- rhombohedral CdPbSeTe (space group R3m, No. 160): GGA-PBE lattice constant a 4.364 Å, lattice constant c 21.29 Å, density 7.465 g/cm³, mean distance to the nearest neighbour 3.008 Å, shortest distance from Te to its first shell of neighbours 3.056 Å, longest distance from Te to its first shell of neighbours 3.242 Å
- triclinic NiAsP3 (space group P-1, No. 2): GGA-PBE lattice constant a 5.549 Å, lattice constant b 5.734 Å, lattice constant c 5.795 Å
- Pb2ZrTiO6 (space group I4mm): GGA-PBEsol lattice constant a 5.669 Å, lattice constant c 8.296 Å, density 8.090 g/cm³, mean distance to the nearest neighbour 2.051 Å
- WZ indium(III) arsenide: GGA-PBEsol lattice constant a 4.297 Å, lattice constant c 7.061 Å, density 5.580 g/cm³, mean distance to the nearest neighbour 2.635 Å; vs measured: a = 4.274 Å (wurtzite); InAs (F-43m): density = 5.66 g/cm³ (300 K)
- trigonal NbHf4 (space group P-3m1, No. 164), 1.5 GPa: LDA lattice constant a 3.124 Å, lattice constant c 23.73 Å, density 13.36 g/cm³, mean distance to the nearest neighbour 2.940 Å, shortest distance from Nb to its first shell of neighbours 2.673 Å, longest distance from Nb to its first shell of neighbours 3.124 Å
- orthorhombic In2YKSb2 (space group Pmm2, No. 25), 3 GPa: GGA-PBE lattice constant a 3.323 Å, lattice constant b 4.870 Å, lattice constant c 10.19 Å, density 6.053 g/cm³, mean distance to the nearest neighbour 3.060 Å, mean distance from the In site to its first shell of neighbours 2.954 Å
- Bi2MnTe4, freestanding sheet: GGA-PBEsol lattice constant a 4.257 Å, mean distance to the nearest neighbour 2.956 Å, height between the outermost atoms 10.78 Å
- orthorhombic ordered PbS0.5Se0.5 (space group Pmm2, No. 25): GGA-PBE lattice constant a 4.323 Å, lattice constant b 6.114 Å, lattice constant c 4.356 Å, density 7.579 g/cm³, mean distance to the nearest neighbour 2.980 Å, shortest distance from S to its first shell of neighbours 2.922 Å